DFT results

Compound  Symmetry  Functional  Result
intermetallic CoAl$_{5}$  P4/mmm  DFT-LDA  volume 14 Å3/atom
zinc mercury oxide (Zn$_{5}$HgO$_{6}$)  C2/m  DFT (r2SCAN)  density 8.126 g/cc; ⟨d$_{NN}$⟩ 2.080 Å; a 5.412 Å; unit-cell parameter b 9.319 Å; c lattice constant 5.386 Å; β angle of the conventional unit cell 110.3 °